DFT results

crystal  system  functional  remark  result
bare Ge(100), with buckled dimers (p(2×2))  N atom (in C9H17N2Zr; bonded to 2 C and Zr, and to Ge of the surface) of the adsorbed product of the step ZrCp(NMe2)3 → Zr(C5H5)(NMe2)2* + NMe2*, coverage 0.78 per nm²  r2SCAN+rVV10  the product may have lower forms  shortest N-C bond distance 1.47 Å; maximum N–C bond length 1.48 Å; r(N-Zr) 2.32 Å; r(N_ads–Ge_surf) 2.01 Å; z − z(top heavy atom of the adsorbate-free surface) 1.3 Å
fluorinated m-HfO2(-111) at a coverage of 18.3 F atoms nm⁻²  N atom (bonded to 2 C and Si) of intact adsorbed SiH(NMe2)3, surface coverage 0.76 nm⁻²  r2SCAN+rVV10  the surface is metastable, as it has a lower form; a bond of the surface opens  shortest N-C bond distance 1.45 Å; maximum N–C bond length 1.46 Å; r(N-Si) 1.70 Å; z − z(top heavy atom of the adsorbate-free surface) 4.5 Å
bare TiN(100)  N atom (in C2H6N; bonded to 2 C, and to 2 Ti of the surface) of the adsorbed product of the step Hf(NMe2)3* → Hf(NMe2)2* + NMe2* (earlier: Hf(NMe2)4 dissociates at its bond to NMe2), coverage 0.86 per nm²  r2SCAN+rVV10  the program warned about the relaxation's electronic state; the product may have lower forms  shortest N-C bond distance 1.45 Å; maximum N–C bond length 1.46 Å; d_min(N_ads–Ti_surf) 2.20 Å; maximum N–Ti bond distance to the substrate 2.49 Å; z − z(top heavy atom of the adsorbate-free surface) 1.9 Å